adsorbed PF$_{3}$ on Al/Ru-terminated RuAl(110) was studied in detailed balance with unit sticking on RPBE//rev-vdW-DF2 (remark: the same calculation in rev-vdW-DF2 missed its lab check on binding energies), where its log10 of the desorption rate constant in s⁻¹ at 200 °C equals 1.5, its log10 of the desorption rate constant in s⁻¹ at 300 °C equals 4.1 and its log10 of the desorption rate constant in s⁻¹ at 400 °C equals 5.8.

CH$_{2}$NCCH* on Al/Cu-terminated θ-CuAl$_{2}$(101) was studied in detailed balance with unit sticking on RPBE//rev-vdW-DF2 (remark: the same calculation in rev-vdW-DF2 missed its lab check on binding energies), where its log10 of the desorption rate constant in s⁻¹ at 200 °C equals 1.9, its log10 of the desorption rate constant in s⁻¹ at 300 °C equals 4.8 and its log10 of the desorption rate constant in s⁻¹ at 400 °C equals 6.8.

Within detailed balance with unit sticking on r2SCAN+rVV10//rev-vdW-DF2, atomic Cl adsorbed on Al/Cu-terminated η2-CuAl(001) (axes b < c < a) (remark: the same calculation in rev-vdW-DF2 missed its lab check on binding energies) is found to have a log10 of the desorption rate constant in s⁻¹ at 200 °C of -29.5, a log10 of the desorption rate constant in s⁻¹ at 300 °C of -21.9 and a log10 of the desorption rate constant in s⁻¹ at 400 °C of -16.6.

AlH(N(CH$_{3}$)$_{2}$)2/Al-terminated NiAl(100) was studied in detailed balance with unit sticking on rev-vdW-DF2 (remark: this method missed its lab check on binding energies), where its log10 of the desorption rate constant in s⁻¹ at 200 °C equals -16.0, its log10 of the desorption rate constant in s⁻¹ at 300 °C equals -9.8 and its log10 of the desorption rate constant in s⁻¹ at 400 °C equals -5.4.

Within detailed balance with unit sticking on r2SCAN+rVV10//rev-vdW-DF2, AlClF$_{2}$ on the Al-terminated (10-11) surface of Ni$_{2}$Al$_{3}$ (remark: the same calculation in rev-vdW-DF2 missed its lab check on binding energies) is found to have a log10 of the desorption rate constant in s⁻¹ at 200 °C of -12.1, a log10 of the desorption rate constant in s⁻¹ at 300 °C of -7.1 and a log10 of the desorption rate constant in s⁻¹ at 400 °C of -3.5.